Crystal & Space group & Case & Theory & Remark & Result \\
\hline
binding of HO$_{2}$⁻ to [Pb(HO$_{2}$)(H$_{2}$O$_{2}$)(OH)(H$_{2}$O)] in water to give [Pb(HO$_{2}$)$_{3}$(H$_{2}$O)]⁻ and H$_{2}$O & - & ligand, in any protonation state: peroxide & ωB97M-V/SMD//B3LYP-D4 with 12 explicit outer waters & this method missed its lab check; the method's mean absolute error on like measurements is 1.8 log units & decadic logarithm of the complexation constant at 25 °C 1.2; standard molar Gibbs energy of reaction at 25 °C -6.9 kJ/mol \\
low-density amorphous InGaZnO$_{4}$ (4.75 g/cm³) & - & Ga atom (bonded to 4 O at 1.81 to 1.89 Å) (the 4th highest in coupling of 4 such), quenched sample no. 8, free of defects & r2SCAN with semicore states & such values missed their lab check; a learned potential made the glass & NQCC C_Q for Ga-71 -15.2 MHz \\
tBuNH2 adsorbed on bare Ru(0001) & - & adsorbed as the whole molecule, 0.99 per square nanometre & vdW-DF2 & - & length of the shortest adsorbate-to-surface N-Ru bond 2.35 Å \\
bare W(110) & - & reaction MoCl5 → MoCl4* + Cl* at a full inhibitor layer of hexafluoroacetylacetone (enol) (bound by Hhfac → C5HO2F6* + ½ H2; 2.0 per nm²), less one molecule per cell,, 1.48 nm² cell & r2SCAN+rVV10 & not checked against measurements & reaction energy to the adsorbed products, relative to the separated reactants -6.28 eV \\
SiMe4 adsorbed on amorphous SiO2 with 4.1 OH per nm² & - & coverage 0.69 per nm², intact & ωB97M-V//r2SCAN+rVV10 & the same calculation in r2SCAN+rVV10 missed its lab check; one small patch, and a learned potential made the glass; the surface is metastable, as it has a lower form & E$_{ads}$ (negative for stable adsorption) -0.66 eV \\
a free-standing (110) film of 8 cation layers cut from polar orthorhombic (Pca21) HfO2 & - & polar axis c, bare & PBEsol on r2SCAN+rVV10 geometries & not checked against measurements & surface energy σ (mean of both faces) 1.68 J m-2; excess energy over the monoclinic bulk crystal (space group P21/c) 538.8 meV per cation; E$_{rel}$ of the parent crystal (reference: bulk monoclinic P21/c) 60.0 meV per cation; absolute vacuum-level difference between the two surfaces 0.01 eV \\
monoclinic zirconium oxide & P2$_{1}$/c & H interstitial complexed with a N-on-O substitution, charge +2, on the O site with 3 Zr at 2.05 to 2.16 Å, atom: Zr with 6 O at 2.10 to 2.23 Å and 1 N at 2.30 Å, 2.3 Å from the defect & HSE06 ΔSCF on r2SCAN geometries & such values missed their lab check, which had only other elements & Zr 3d core-level shift relative to the perfect crystal 0.30 eV \\
H-terminated 4H-SiC(000$\bar{1}$) & - & reaction SiHCl(g) + H* → SiH2Cl* (insertion in a surface bond) at a surface C atom, 0.98 nm² supercell & r2SCAN+rVV10 & not checked against measurements & forward reaction barrier from the adsorbed state 0.89 eV; TS energy vs. separated reactants 0.48 eV; backward reaction barrier 3.14 eV; overall kinetic barrier (largest cumulative energy climb between any state and a later one) 0.89 eV \\
beta-Si3N4 & P63/m & vacancy of N next to a vacancy of Si, on the N site with 3 Si neighbours at a mean 1.73 Å, net spin 3 μB at charge +2 and 2 μB at charge +1 & HISS & the same atoms are lower as another defect; the spin is unsure; this method missed its lab check & (+2/+1) charge transition level above the VBM 0.95 eV; (+2/+1) charge transition level below the CBM 5.68 eV \\
CH$_{3}$C(O)OOH + GeF$_{3}$(GeH$_{3}$) → CH$_{3}$COOH + GeF$_{3}$(OGeH$_{3}$) (in water) & - & un-ionized molecules at 1 M in pure water, without explicit solvation & ωB97M-V/C-PCM//B3LYP-D4 & checked against only a few measurements & Gibbs free energy change for the reaction at 25 °C -336.0 kJ/mol \\
elemental silicon & Fd$\bar{3}$m & Pt interstitial at the (111) intrinsic stacking fault, 0 charge state, referenced to its preferred site in the bulk & PBEsol on rescaled r2SCAN geometries (VASP) & not checked against measurements & segregation energy at a site with 6 silicon neighbours, 0.0 Å from the fault centre -0.378 eV \\
O vacancy near the o-Hf$_{0.5}$Zr$_{0.5}$O$_{2}$(100)/a-SiO$_{2}$ interface & - & 3.0 Å into the orthorhombic Hf0.5Zr0.5O2 from interface 1, total charge +1, reaction: H in the O vacancy → the vacancy + H on a nearby anion & r2SCAN & one path at one site in one model; only H's modes are counted; not checked against measurements & vibrational zero-point term in the forward activation barrier for ¹H 0.072 eV; ZPE correction to E$_{a}$,fwd with D in place of H 0.051 eV; zero-point contribution to the barrier of the back reaction with hydrogen -0.044 eV; zero-point energy correction to the reverse barrier for deuterium -0.031 eV; ZPE correction to the reaction energy (H) 0.117 eV; reaction ZPE change, products minus reactants, with D 0.083 eV \\
In-Ga-O in the amorphous phase (In:Ga at. ratio 3:1) & - & O atom (bonded to 3 In and 1 Ga at 1.87 to 2.24 Å), quenched sample no. 2, free of defects & HSE06 on r2SCAN geometries & such values missed their lab check; a learned potential made the glass & C_Q (e²qQ/h) of ¹⁷O -2.62 MHz \\
HfZrO4 & Pc & Rh on Hf's site, polar orthorhombic phase, Hf and Zr in alternate (001) planes, charge -1, atom: Hf with 7 O at 2.02 to 2.29 Å, 3.8 Å from the defect & r2SCAN & - & ground-state partial charge on hafnium from Bader analysis 2.65 e; Hf Bader charge variation ΔQ with respect to the perfect lattice -0.01 e \\
third intermediate in the aqueous cleavage of the Si-O bond of SiF3-OAs(OH)2 (a cluster model of arsenic-doped oxide) by F⁻ & - & 3 further explicit waters, etchant at 1 mol/L, associative path; at this point: adduct & B3LYP-D4/C-PCM & - & Si(central)–O(leaving) bond length 1.973 Å \\
the gas-phase ion-pair formation e⁻ + ZrH4 → ZrH3⁺ + H⁻ + e⁻ & - & - & B2GP-PLYP-D3(BJ)//ωB97X-D3(BJ) & not checked against measurements & 0 K thermochemical threshold energy 9.93 eV \\
NiSi2 & - & open step along [11-2] on the (111) surface, fluorite structure, unreconstructed, terrace ending in a whole Si-Ni-Si layer, one layer high, from the vicinal (021) surface with terraces 3.8 Å wide, lowest-energy edge termination in PBEsol at midway chemical potentials, whose least coordinated atom is Si with 6 neighbours, with 1 more Si atom per period than the crystal and its terraces would have & PBEsol & such dipoles came out smaller than the few measured ones & step dipole per period along the edge (positive values lower the work function) -0.239 D \\
the reaction Mo(N(CH3)2)2* → Mo(N(CH3)2)* + N(CH3)2* on Si-terminated tetragonal MoSi2(112) & - & - & harmonic transition-state theory on rev-vdW-DF2 & this method missed its lab check on barriers; no saddle was found on the path & log10 k$_{fwd}$ (s⁻¹) at 200 °C 3.8; log10 k$_{fwd}$ (s⁻¹) at 300 °C 5.6; log10 k$_{fwd}$ (s⁻¹) at 400 °C 6.8; log10 of the reverse rate constant in s⁻¹ at 300 °C, per site at unit coverages 6.6 \\
reaction Ni(acac)2* → Ni(CH3C(O)CC(CH3)O)(acac)* + H* on Al/Ni-terminated NiAl(110) precovered with 12.2 Al per nm² & - & 1.64 nm² cell, acac: acetylacetonate & r2SCAN+rVV10//rev-vdW-DF2 & the same calculation in rev-vdW-DF2 missed its lab check on clean surfaces' barriers & E$_{TS}$ relative to the gas-phase reactant -2.14 eV \\
elementary step SiCl$_{2}$* + * → SiCl* + Cl* on Cu(111) & - & - & harmonic transition-state theory on optB88-vdW//rev-vdW-DF2 & the same calculation in rev-vdW-DF2 missed its lab check on barriers & log10 k$_{fwd}$ (s⁻¹) at 200 °C 8.8; log10 k$_{fwd}$ (s⁻¹) at 300 °C 9.5; log10 k$_{fwd}$ (s⁻¹) at 400 °C 9.9; log10 of the reverse rate constant in s⁻¹ at 300 °C, per site at unit coverages 9.7; log10 of the reaction probability per incident gas molecule at 300 °C 0.0 \\
amorphous In-Ga-Zn oxide (In:Ga:Zn = 2:1:2) & - & In atom (neighbours O at 2.01, 2.06, 2.08 and 2.09 Å; nearest metal Ga at 3.20 Å; 2.88 Å from the defect) at interstitial H (charge 0; as H on metal; nearest metals Zn at 1.7 Å, Ga at 2.0 Å, In at 2.9 Å, In at 3.0 Å and Ga at 3.2 Å) & LAK on r2SCAN geometries & a learned potential made the glass; the structure isn't a minimum in HSE06; this form is never the stable one in HSE06 & N$_{s}$↑ − N$_{s}$↓ in the atom's PAW sphere -0.001 electrons; on-site p spin magnetisation within the PAW radius -0.001 electrons; d-orbital spin population in the atom's PAW sphere 0.000 electrons \\
amorphous In-Ga-Zn-O (In:Ga:Zn = 1:1:2) & - & Zn atom (with a share of the trapped electrons; neighbours O at 1.97, 2.00 and 2.01 Å; nearest metal In at 2.53 Å; 2.34 Å from the defect) at an O vacancy holding one H (charge -1; as H on metal; the missing O was bonded to 1 In, 1 Ga and 2 Zn; nearest metals Zn at 2.1 Å, In at 2.3 Å, Zn at 2.3 Å, Ga at 2.5 Å and Ga at 3.4 Å) & r2SCAN ΔSCF & not checked against measurements; a learned potential made the glass; metals trap two of the electrons, and in HSE06 such forms are almost never as stable as charge +1; includes a lasting rearrangement of the glass; without the cell's charged background, about 0.2 eV higher per unit of positive charge & Zn 2p XPS binding energy shift vs. the mean over Zn atoms in the defect-free film 0.12 eV \\
gaseous GaCl2(OtBu) & - & name: (tert-butoxo)dichlorogallium & ωB97M-V without VV10//ωB97X-D3(BJ) & - & electric dipole moment 2.38 D \\
titanium & P6$_{3}$/mmc & under uniaxial tension along [2$\bar{1}$$\bar{1}$0], all other stress components relaxed & r2SCAN & in r2SCAN the structure is unstable, or nearly so, even before it's strained & relative change in volume ΔV/V$_{0}$ under 1% tensile strain 0.4 %; relative change in volume ΔV/V$_{0}$ under 2.5% tensile strain 0.9 %; relative change in volume ΔV/V$_{0}$ under 5% tensile strain 1.4 %; relative change in volume ΔV/V$_{0}$ under 6.2% tensile strain 1.5 %; relative change in volume ΔV/V$_{0}$ under 7.5% tensile strain 1.4 % \\